1. the aqueous oxidation of the Si-Si bond of SiH(SiH3)(OH)-SiH3 (a cluster model of silicon) by peracetic acid, 3 further explicit waters, etchant at 1 mol/L, multistep oxidation: ωB97M-V/SMD//B3LYP-D4 (remark: this method missed its lab check) free energy of the pre-reaction complex with respect to the isolated reactants at 25 °C 18.2 kJ mol⁻¹, G(adduct intermediate) − G(separated reactants) at 25 °C 71.0 kJ mol⁻¹, TS2 free energy at 25 °C referenced to infinitely separated reactants (Si-O bond making, Si-Si and O-O bond breaking) 84.4 kJ mol⁻¹, ΔG_PC relative to isolated reactants (T = 25 °C) -514.0 kJ mol⁻¹
2. Cu2O(100) slab with 5.6 bridge-bonded OH per nm² (native Cu oxide model), reaction HfI4 → HfI3* + I* (with one of the surface's OH pulled off it and onto the Hf in the product's settled form), lateral cell area: 1.43 nm²: HSE06-D3(BJ)//r2SCAN+rVV10 (remark: r2SCAN+rVV10 missed its lab check on barriers; a lower path may exist; the saddle covers only part of the step) TS energy relative to separated reactants -1.91 eV
3. bare cubic TaN(100), distorted, surface N atom (bonded to 4 Ta, and to B of the adsorbate; 0.2 Å above the adsorbate-free surface's top heavy atom) beside reacted B2H6 (rearranged), coverage 0.65 per nm²: RPBE ΔSCF on r2SCAN+rVV10 geometries (remark: its lab check passed, but had no case like this; the thin slab distorts; the surface is metastable, as it has a lower form; the slab is probably too thin, so it may be 0.4 eV off; other products may be lower) Fermi-referenced N 1s XPS binding energy calibrated to a single measured peak 398.29 eV, N 1s chemical shift referenced to the substrate's own N 1s line -0.16 eV
4. zinc-blende Si0.5Ge0.5, Re_Si, chemically ordered alloy, total spin moment of 2 μ_B in the +1 charge state and 1 μ_B in the 0 charge state: DD-r2SCAN (remark: such values missed their lab check) E_rel (q = +1, from the q = 0 geometry) 0.05 eV, Huang–Rhys factor on the q = +1 potential energy surface, starting from the q = 0 structure 1.9, energy of the effective phonon mode at charge +1, 1D configuration coordinate for the +1/0 transition 25 meV, E_rel (q = 0, from the q = +1 geometry) 0.05 eV, Huang–Rhys factor on the q = 0 potential energy surface, starting from the q = +1 structure 2.0, energy of the effective phonon mode at charge 0, 1D configuration coordinate for the +1/0 transition 26 meV
5. 2H-WS2:Br (P63/mmc, [Br] = 5.7×10²⁰ cm⁻³, 1.56% of S sites), bulk layered material, ordered neutral dopants, lattice constants fixed at pristine r2SCAN+rVV10 values, SOC neglected: r2SCAN on r2SCAN+rVV10 geometries (remark: the same calculation in HSE06 missed its lab check) optical effective mass along the c axis (undoped host, rigid bands, same electron concentration) 0.566 m₀, optical effective mass perpendicular to the c axis (undoped host, rigid bands, same electron concentration) 0.623 m₀
6. cubic gallium antimonide, F_i: HSE06 (remark: a lower state may be missing; this method missed its lab check) highest stable charge state 1 e, lowest charge state that is stable -1 e
7. the gas-phase dissociative electron attachment e⁻ + GaH3(thf) → GaH2(thf) + H⁻, thf: tetrahydrofuran: CCSD(T)//ωB97X-D3(BJ) (remark: not checked against measurements) minimum energy thermochemically required for the reaction at 0 K 2.85 eV
8. Ru in place of one Si atom in the top plane of the Si-terminated CoSi2(111) surface, Ru relaxes off the site: r2SCAN+rVV10 on rescaled rev-vdW-DF2 geometries (remark: the same calculation in rev-vdW-DF2 missed its lab check on pure metals; the thin clean slab is slightly more stable with its upper planes slid) E_f(Ru_Si) with respect to solid Ru and Si 0.34 eV, ΔE_seg (this site minus the equivalent site at 6.1 Å depth) -0.09 eV
9. dried amorphous SiO2, with strained, exposed Si and 1.4 free OH per nm², MoCl5 adsorbed on a full inhibitor layer of (dimethylamino)trimethylsilane (bound by SiMe3(NMe2) → SiC3H9* + C2H6N*; 0.7 per nm²), 1.45 nm² cell: transition-state theory on r2SCAN+rVV10 (remark: not checked against measurements; one patch of a glass that a learned potential made; the slab has a lower form; with estimated vibrations) Arrhenius activation energy for molecular desorption (400 °C) 0.74 eV, log10 of the pre-exponential factor for molecular desorption in s⁻¹ at 400 °C 16.5, log10 of the molecular desorption rate constant in s⁻¹ at 250 °C 9.4, log10 of the molecular desorption rate constant in s⁻¹ at 400 °C 11.0, log10 of the molecular desorption rate constant in s⁻¹ at 550 °C 12.0
10. gas-phase dissociative ionization e⁻ + InMeBr2 → InBr2 + CH3⁺ + 2 e⁻: B2GP-PLYP-D3(BJ)//ωB97X-D3(BJ) (remark: not checked against measurements) minimum energy thermochemically required for the reaction at 0 K 12.30 eV
11. ligand-exchange pathway from CrO2Cl2 + Si2H6 to CrH(O)2Cl + SiH3SiH2Cl in the gas phase: PW6B95-D3(BJ)//ωB97X-D3(BJ) (remark: not checked against measurements; a species has a lower, rearranged form) enthalpy of reaction at 298 K 4.1 kJ mol⁻¹
12. gaseous SiFCl2I, name: dichlorofluoroiodosilane: B2GP-PLYP-D3(BJ)//ωB97X-D3(BJ) vertical ionisation energy (VIE) 10.28 eV, adiabatic ionisation potential (AIP) 9.87 eV
13. gaseous 1-dimethylamino-2-methyl-2-propanol (Hdmamp), C atom (bonded to 3 H and N; one of 2 alike), isolated molecule: HSE06 ΔSCF on r2SCAN+rVV10 geometries C 1s BE (vs. E_vac, one-point calibration to experiment) 291.39 eV, C 1s XPS peak shift in binding energy, referenced to C with 4 bonded H neighbours in CH4 vapour 0.55 eV
14. HfO2 (polar orthorhombic, Pca2_1) with Ca on 3.12% of cation sites and O-site vacancies of which 1.56% of O sites are compensating and 1.56% uncompensated, stress-free, single Hf31CaO62 special quasirandom structure, lowest-barrier path found without constraints for polarization reversal in 32 formula units: r2SCAN (remark: not checked against measurements; a path that begins at a vacancy wasn't tried) energy barrier to polarisation reversal, ΔE_b 59.9 meV per formula unit
15. zirconium disilicide (Cmcm), H bound to the Zr vacancy, H adjacent to 1 Si and 1 Zr: r2SCAN shortest H-Si interatomic distance 1.62 Å, shortest H-Zr interatomic distance 2.03 Å, d(H–nearest occupied ideal Si site) 1.55 Å, H displacement from the center of the nearest Zr vacancy 1.8 Å
16. lanthanum-doped wurtzite AlN (16.7% of cation sites) with dopants filling consecutive basal planes in turn, unstrained Al40La8N48 supercell: r2SCAN+rVV10 static dielectric constant perpendicular to c at fixed strain 12.19, low-frequency dielectric constant for E ∥ c, clamped cell 12.56
17. non-crystalline In–Ga–Zn oxide with [In]:[Ga]:[Zn] = 4:2:3, In atom (bonded to 5 O; 3.87 Å from the defect) at interstitial H (charge -1; as H on metal; nearest metals Zn at 1.8 Å, In at 1.9 Å, Zn at 3.0 Å, Zn at 3.1 Å and In at 3.2 Å): r2SCAN (remark: such values missed their lab check, which had only other elements; a learned potential made the glass; usually not the lowest form at this charge) C_Q(¹¹⁵In) 178 MHz, quadrupolar asymmetry parameter η_Q 0.32
18. CH2NH2* on Al/Co-terminated CoAl(110): rev-vdW-DF2 Bader net charge Q_ads -0.53 e, work-function difference between the surface with and without the adsorbate, one adsorbate per 0.91 nm² -0.95 eV, top harmonic vibrational frequency of the adsorbed species 3392 cm-1
19. gaseous GeCl2(CO): PBE0-D3(BJ) dipole moment μ 2.75 D, energy of the highest-lying occupied molecular orbital -7.92 eV, calculated E_LUMO − E_HOMO 5.67 eV, zero-point energy (ZPE) 22.4 kJ mol⁻¹, entropy at 298 K and standard pressure 377 J/(mol K), harmonic wavenumber of the most intense infrared absorption 362 cm-1
20. CaMgSi2O6 glass, reaction Si-O + H2O → Si-OH + H-O of one molecule with one Si-O bond, one scissile bond of 1.91 Å chosen for a low-energy product, 5 O around the attacked Si, 2 Si and 1 Mg around the leaving O at 93° and 138° to the scissile bond: r2SCAN+rVV10 (remark: a learned potential made the glass) calculated Γ-point band gap of the cell before the molecule is introduced 4.63 eV, calculated zone-centre energy gap of the cell before the neighbouring molecule reacts 4.70 eV, calculated HOMO–LUMO gap of the product cell at Γ 4.25 eV
21. thermal MoSi2 ALD on Si-terminated hexagonal MoSi2(10-11) using a MoF6/SiH4 pulse sequence, doses: 10 Pa for 2 s then 100 Pa for 10 s, with 5 s purges: a mean-field microkinetic model on r2SCAN+rVV10//rev-vdW-DF2 (worse than guessing on published processes) (remark: this model missed its lab check; some by-products' volatility is assumed; saturation is unsure, as dense layers rebuild the surface; a dose's limit may be the assumed depth at some temperatures) ALD window start temperature (temperature scan 50 to 400 °C) 175 °C, maximum ALD window temperature in a 50–400 °C scan 400 °C
22. ScBr adsorbate on the Al3Sc(111) slab with mixed Al–Sc termination and a pre-existing Al adlayer of 13.8 atoms/nm², simulation cell of 1.16 nm² in the surface plane: optB88-vdW//rev-vdW-DF2 (remark: the same calculation in rev-vdW-DF2 missed its lab check on clean surfaces) E_f [reference phases: Sc(s), HBr(g), H2(g)] -2.04 eV, adsorption energy relative to that on the clean surface (positive = destabilized) 0.40 eV
23. F-terminated wurtzite ZnO(10-10) with 11.9 F/nm², reaction ZnH* + F* + SiH4(g) → ZnH2* + SiH3F(g) at a top Zn atom (originally bonded to 4 F and 1 O), lateral cell area of 1.34 nm²: ωB97M-V//r2SCAN+rVV10 (remark: not checked against measurements; a state may be metastable; the surface is metastable, as it has a lower form) ΔE of ligand uptake -0.43 eV
24. B19 MoRh (Pmma): RPBE + Boltzmann transport (remark: the same calculation in r2SCAN missed its lab check; the phonons aren't converged; the lattice has imaginary phonons at 295 K in one or more functionals) electrical resistivity due to phonon scattering at 373 K, current along a 18.6 μΩ cm, ρ_ph along the b axis at 373 K 15.3 μΩ cm, c-axis phonon-limited resistivity at 373 K 17.6 μΩ cm, orientationally averaged phonon-limited resistivity at 373 K 17.1 μΩ cm